DFT results

crystal & space group & case & method & remark & result \\
\hline
In2S3 & R-3c & Cu substituting for In, 1 in 12 & HSE06 & - & substitution energy 2.9 eV \\
GaIn₂AsSb₂ & I-4m2 & zinc at the indium position, 1 out of 10 & r2SCAN+SOC & doubtful: it includes the strain energy of another functional's geometry & substitution energy 0.5 eV \\
Sn₅Ge₃Si₄ & P1 & neutral germanium vacancy (next to 1 Ge, 2 Si and 1 Sn), 24-atom supercell, elemental reference states & AM05 & doubtful: it includes the strain energy of another functional's geometry & formation energy 1.3 eV \\
CoI₃ & R-3 & freestanding sheet, 2L & r2SCAN+rVV10 & - & hole mass (harmonic mean over directions) 0.668 m_e \\